Calculated properties

r²SCAN gives a W3TeS5(10-13) slab (space group P31m, trigonal) (remark: may be polar) a surface energy per unit area of 0.87 J/m2. r²SCAN predicts that the (111) surface of Ca2Ta2O7 (space group Fd-3m) has a surface energy per unit area of 1.55 J/m2. r²SCAN+rVV10 predicts that a Si5C5H2(11-20) slab (space group P3m1, trigonal) has a surface energy per unit area of 3.00 J/m2. r²SCAN+rVV10 predicts that the (203) face of (CO2)(SO2F2) (space group P-42_1m, tetragonal) has a surface energy per unit area of 0.11 J/m2. r²SCAN gives a VCo2B4(101) slab (space group Immm, orthorhombic) (no spin) a surface energy per unit area of 2.71 J/m2. r²SCAN+rVV10 predicts that a pyrite-type osmium ditelluride(100) slab has a surface energy per unit area of 1.32 J/m2. r²SCAN predicts that a TiGeSi(011) slab (space group Fdd2, orthorhombic) has a surface energy per unit area of 1.74 J/m2. r²SCAN gives the (10-11) surface of W2RuN (space group P63/mmc) a surface energy per unit area of 2.46 J/m2. r²SCAN predicts that a Mo3N4(10-10) slab (space group P6_3/m, hexagonal) has a surface energy per unit area of 1.63 J/m2. r²SCAN predicts that an InTaO3(331) slab (space group Fd-3m, cubic) (remark: perhaps lowered by a distortion) has a surface energy per unit area of 0.98 J/m2. r²SCAN+rVV10 gives the (321) surface of Th2HgTe (space group Fm-3m) a surface energy per unit area of 0.99 J/m2. r²SCAN predicts that a Ge7S3(10-11) slab (space group P-3, trigonal) has a surface energy per unit area of 0.62 J/m2.